Computed values

When Au2ZnIn3 (Pn-3m) is calculated with HSE06 hybrid DFT, the electronic DOS in a window of about ±0.4 eV centered on the Fermi energy is 0.310 states/eV per atom.